Simulation summary

Q: What does r2SCAN ΔSCF on r2SCAN+rVV10 geometries give for a surface Hf atom (bonded to 6 O; 0.9 Å below the adsorbate-free surface's top heavy atom) beside reacted HBr (split into Br (on Hf) and H (on O)) on clean m-HfO2(001) (0.95 nm⁻² coverage) (remark: its lab check passed, but had no case like this; the surface is metastable, as it has a lower form; other products may be lower; less sure for a transition metal in a compound)?
A: The ΔE_B(Hf 4f7/2) relative to the substrate line is 0.03 eV, the Hf 4f7/2 BE shift from the substrate line (initial-state part only) is -0.16 eV and the Hf 4f7/2 core-level shift from the substrate line (final-state part only) is 0.19 eV.